Q: What does HSE06 give for tetragonal TiAg₂Au (space group No. 139) (remark: doubtful: it relaxed to a cell whose proportions differ from the given one's by over 8%)?
A: The calculated band gap is 0.0 eV.

Task: estimate the HSE06 result for monoclinic Si₂GeAl (space group No. 8).
Answer: electronic DOS in a window of about ±0.2 eV centered on the Fermi energy 0.249 states/eV per atom and Fermi velocity averaged over the Fermi surface 9.634 10⁵ m/s

Task: estimate the r2SCAN+D3(BJ) result for monoclinic Ge₂STe₃ (space group No. 8) ((001) biaxial strain, ε_∥ = +1.6%, ε_⊥ = 0) (remark: doubtful: a control may not isolate what it is meant to, or may not be quite as described).
Answer: calculated band gap 0.3 eV

Q: What does HSE06 give for rhombohedral NaZr₂PTe₂ (space group No. 166) (fixed NaZr₂AsTe₂ cell)?
A: The calculated band gap is 0.0 eV.